Calculated properties

formation of CHF$_3$ and SiF(OH)$_3$ from HF and Si(OH)$_3$(CF$_3$) in aqueous solution, in pure water, 1 M undissociated molecules, continuum solvation only / ωB97M-V/SMD//B3LYP-D4 (remark: checked against only a few measurements; the continuum hydrates HF too weakly) / ΔG$_{rxn}$ at 25 °C -169.1 kJ mol⁻¹ / ΔE$_{rxn}$ (electronic) -169.1 kJ mol⁻¹
V_OH defect (one H inside an O vacancy) in a-In-W-Zn-O with In:W:Zn = 3:1:2 / DFT-r2SCAN (remark: a learned potential made the glass; not checked against measurements; the RPA puts such levels lower in energy; single trapped electrons weren't searched, and may be lower in hybrids; at some sites another trap is over 1 eV lower) / σ[ε(+1/-1)], site-to-site 0.29 eV / spread (1σ) of the +1/-1 defect transition level over sites, once any downhill hop has occurred in each charge state 0.31 eV
amorphous InGaZnO$_4$ with a low mass density of 5.53 g cm⁻³, O atom (bonded to 2 In and 1 Ga; 3.88 Å from the defect) at two interstitial H from a split H2 (charge 0; as one H on metal and a hydroxyl; the metals nearest to either H are Zn at 1.7 Å, Zn at 1.7 Å, Zn at 2.3 Å, Ga at 2.4 Å and Ga at 2.6 Å) / DFT-r2SCAN (remark: such values missed their lab check; a learned potential made the glass) / electric quadrupole coupling constant C_Q of the O-17 nucleus 5.82 MHz / quadrupole asymmetry parameter η 0.19
C diffusion along the Σ3 (111)[1-10] symmetric tilt grain boundary in fcc Ir / RPBE (remark: the same calculation in r2SCAN missed its lab check) / segregation energy referenced to the solute's lowest-energy site in bulk Ir (negative values favor segregation) 0.01 eV
h-BN, $\mathrm{Vac_{B}}$-$\mathrm{Si_{B}}$ pair, at the measured lattice, charge -2, atom: N with 2 B at 1.42 to 1.59 Å and 1 Si at 1.64 Å, part of the defect / r2SCAN ΔSCF (remark: such values missed their lab check) / N 1s core-electron binding energy shift (ΔCEBE) relative to the pristine lattice -2.74 eV / initial-state contribution to the N 1s core-level shift relative to the perfect crystal -2.61 eV / final-state relaxation contribution to the N 1s BE shift from the perfect-lattice value -0.13 eV
amorphous indium zinc oxide with an atomic In:Zn ratio of 2:1, O atom (bonded to 2 In and 2 Zn; 2.80 Å from the defect) at an O vacancy holding one H (charge -1; as H on metal; the missing O was bonded to 2 In and 2 Zn; nearest metals Zn at 1.8 Å, In at 1.8 Å, Zn at 2.3 Å, In at 2.3 Å and Zn at 3.3 Å) / LAK on r2SCAN geometries (remark: such values missed their lab check; a learned potential made the glass; the structure isn't a minimum in HSE06; it may ionize in a larger cell; metals trap two of the electrons, and in HSE06 such forms are almost never as stable as charge +1) / electric quadrupole coupling constant C_Q of the O-17 nucleus -1.58 MHz
Ti(CH3)Cl3 adsorbed on Si/Ti-terminated Ti5Si3(0001) / rev-vdW-DF2 (remark: the program warned about an electronic state; some starts fell apart, so it may be short-lived) / vibrational zero-point energy change accompanying adsorption 0.06 eV / net atoms-in-molecules (AIM) charge of the adsorbate -0.64 e / work function change upon adsorption at one adsorbate per 1.44 nm² 0.26 eV / top harmonic vibrational frequency of the adsorbed species 3028 1/cm
4H-SiC(0001), with one H on each top Si atom, after replacing 12.2 H per nm² by Br, removal of one surface atom as SiBr4(g), 0.98 nm² cell / RPBE//r2SCAN+rVV10 (remark: not checked against measurements; a rebuilt layer, which a real surface needn't reach; an upper bound; on the hexagonally stacked one of this polytype's two terraces) / energy of removal at the most favourable site found, using surface ligands where any are needed -4.24 eV